First-principles data

With PET-MAD-S 1.6+D3(BJ) (machine-learned potential), we obtain for Zn4ZrSnSiGeN8 (P1, No. 1) a ΔHf of -0.67 eV/atom. Calculations on a neutral Se interstitial (Se(i)) in Na2SeO4 (Fddd, No. 70) (relative to the pure elements, supercell of 28 atoms) with DFT-LDA (remark: doubtful: it includes the strain energy of another functional's geometry) yield a defect formation energy of 1.77 eV. Calculations on the (11-20) surface of In2AlP2As (P3m1) (4.2 Å film) with DFT (PBE) yield a calculated Eg (direct) of 1.987 eV. Calculations on W2ReS6 (Cm) with PBE+D3(BJ) yield an average interlayer distance d of 6.041 Å.